Calculated properties

| Compound | Case | Theory | Remark | Shortest bond from adsorbate C to surface Ta [Å] |
|---|---|---|---|---|
| CO on clean Ta-terminated θ-TaN(0001) | non-dissociative adsorption, θ = 1.12 nm⁻² | rev-vdW-DF2 | the surface is metastable, as it has a lower form | 2.01 |